Computed values

Pca2₁ HfO2 with Lu on 6.25% and Nb on 6.25% of the cation sites, zero stress, one Hf28Lu2Nb2O64 SQS supercell, coherent switching, oxygen moving across the cation planes, Pbcm pathway by DFT (PBEsol) (remark: not checked against measurements) => energy barrier for polarization reversal 160.8 meV per formula unit, reaction energy of polarization switching, E_final − E_initial, without dopant rearrangement 0.8 meV per formula unit, spontaneous polarisation along c, taken as half the switched charge 67.4 μC cm⁻²
Sc-substituted wurtzite AlN (25% cation-site substitution), (0001) film under 0% biaxial strain, one quasirandom Al36Sc12N48 supercell, lowest of the unconstrained polarization-reversal paths found, 48 f.u. reversed by DFT (r2SCAN) (remark: not checked against measurements) => energy barrier for polarization reversal 74.4 meV per formula unit